DFT results

r²SCAN ΔSCF on r²SCAN+rVV10 geometries predicts that an N atom (in C4H12NSi; bonded to H, C and Si; accepting an H bond from O, donating an H bond to O) of the adsorbed product of the step O-H* + SiH2(NHtBu)2 → O-SiH2(NHtBu)* + tBuNH2 on α-cristobalite SiO2(101) with 4.9 single silanols per nm² (coverage 0.61 per nm²) (remark: not checked against measurements; the product may have lower forms) has a core-level N 1s binding-energy shift (relative to N bonded to H, C and Si in gaseous SiH2(NHtBu)2) of 0.50 eV, an initial-state part of the N 1s shift (relative to N bonded to H, C and Si in gaseous SiH2(NHtBu)2) of 1.16 eV and a final-state (screening) part of the N 1s shift (relative to N bonded to H, C and Si in gaseous SiH2(NHtBu)2) of -0.66 eV. r²SCAN ΔSCF on r²SCAN+rVV10 geometries gives an N atom (in C6H19HfN4; bonded to H, N and Hf; accepting an H bond from N) of the adsorbed product of the step N-Hf(NEtMe)3* + N2H4 → N-Hf(NEtMe)2(NHNH2)* + HNEtMe (earlier: Hf(NEtMe)4 binds at N-H and loses NEtMe as HNEtMe) on (0001)-oriented β-Si3N4 with surface concentrations of 6.0 × 10¹⁴ NH2/cm² and 6.0 × 10¹⁴ NH/cm² (θ = 0.67 nm⁻²) (remark: not checked against measurements; the product may have lower forms) a N 1s binding energy minus that of N bonded to 2 H and N in gaseous N2H4 of -3.88 eV, a N 1s BE shift due to initial-state effects (ref. N bound to 2 H and N in N2H4 vapour) of -1.41 eV and a ΔBE_final-state(N 1s) vs. N bonded to 2 H and N in N2H4(g) of -2.47 eV.